First-principles data

crystal, symmetry, case, method, "d_min(Si–Te), q = +4 [Å]"
rhombohedral Sb2Te3, R-3m, interstitial Si, DFT-HSE06, 2.49